Simulation summary

DFT-r2SCAN run on Mg4RhZn3 (P4/mmm, no. 123) finished: product of resistivity and electron mean free path along the least favourable axis = 12.0 ×10⁻¹⁶ Ω m²
DFT-r2SCAN run on KTi5S8 (C2/m, no. 12) finished: product of resistivity and electron mean free path along the least favourable axis = 129 ×10⁻¹⁶ Ω m²
DFT-r2SCAN run on Sr2Pd4Sn3Ge (P-4m2, no. 115) finished: product of resistivity and electron mean free path along the least favourable axis = 37.9 ×10⁻¹⁶ Ω m²
r2SCAN+rVV10 run on FrAmS2 (R-3m, no. 166) finished: product of resistivity and electron mean free path along the least favourable axis = 362 ×10⁻¹⁶ Ω m², degree of spin polarization of the current = 100 %
DFT-r2SCAN run on Y2Rh2Pd (P4/mbm, no. 127) finished: product of resistivity and electron mean free path along the least favourable axis = 31.1 ×10⁻¹⁶ Ω m²
DFT-r2SCAN run on Mg3NiPd2 (P4/mmm, no. 123) finished: product of resistivity and electron mean free path along the least favourable axis = 11.9 ×10⁻¹⁶ Ω m², degree of spin polarization of the current = 11 %
DFT-r2SCAN run on YMg3Ni7Rh (R3m, no. 160) finished: product of resistivity and electron mean free path along the least favourable axis = 15.6 ×10⁻¹⁶ Ω m², degree of spin polarization of the current = 27 %
DFT-r2SCAN run on Mg2RhPt5 (Pbam, no. 55) finished: product of resistivity and electron mean free path along the least favourable axis = 8.27 ×10⁻¹⁶ Ω m²
r2SCAN+rVV10 run on Nb3WS8 (R3m, no. 160) finished: product of resistivity and electron mean free path along the least favourable axis = 477 ×10⁻¹⁶ Ω m², degree of spin polarization of the current = 17 %
DFT-r2SCAN run on Ba4Pd3Ga (Pmm2, no. 25) finished: product of resistivity and electron mean free path along the least favourable axis = 67.4 ×10⁻¹⁶ Ω m²
DFT-r2SCAN run on ScTaNi4Al2 (P4/mmm) finished: product of resistivity and electron mean free path along the least favourable axis = 11.3 ×10⁻¹⁶ Ω m²
DFT-r2SCAN run on Y2AuGe2 (C2/m, no. 12) finished: product of resistivity and electron mean free path along the least favourable axis = 38.3 ×10⁻¹⁶ Ω m², degree of spin polarization of the current = 22 %
DFT-r2SCAN run on Sr3SbO6 (R-3) finished: product of resistivity and electron mean free path along the least favourable axis = 63.4 ×10⁻¹⁶ Ω m², degree of spin polarization of the current = -100 %
DFT-r2SCAN run on TiCrB (C2/m, no. 12) finished: product of resistivity and electron mean free path along the least favourable axis = 14.4 ×10⁻¹⁶ Ω m²
DFT-r2SCAN run on Ni4CuZn3 (R-3m, no. 166) finished: product of resistivity and electron mean free path along the least favourable axis = 10.5 ×10⁻¹⁶ Ω m²
DFT-r2SCAN run on Yb5Co4Si14 (P2_1/c, no. 14) finished: product of resistivity and electron mean free path along the least favourable axis = 231 ×10⁻¹⁶ Ω m², degree of spin polarization of the current = 13 %